formula & symmetry & system & method & result \\
\hline
monoclinic CuIrO$_3$ & P2/m & - & r²SCAN & crystallographic density D$_x$ 9.32 g/cm³; ΔE vs. competing phases 43 meV per atom; cohesive energy 4.74 eV per atom; density of states at the Fermi level 0.30 per eV per atom \\
ThZr2S6 & P31m & - & r2SCAN+rVV10 & ΔE$_f$ -1.88 eV per atom \\
hexagonal Fe$_6$MoTi$_2$ & P$\bar{6}$2m & (0001) face & r²SCAN & E$_{surf}$ 2.61 J/m2 \\
tetragonal Cd$_8$Li$_3$S$_{12}$V & P$\bar{4}$ & - & r²SCAN & cell volume per atom 23.8 Å³ per atom \\
monoclinic Cd$_3$Na$_2$S$_6$ & C2 & - & r2SCAN+rVV10 & crystallographic density D$_x$ 3.74 g/cm³; ΔE vs. competing phases 77 meV per atom; cohesive energy 2.98 eV per atom \\
monoclinic C$_2$Mn$_5$V & P2$_1$/m & - & r²SCAN & ΔE$_f$ -0.05 eV per atom \\
Ti3Nb2Mn5 & P4/mmm & - & r²SCAN & ΔE$_f$ -0.07 eV per atom \\
tetradymite (Bi$_2$STe$_2$) & - & - & rev-vdW-DF2 & net spin moment 0.00 μB per atom \\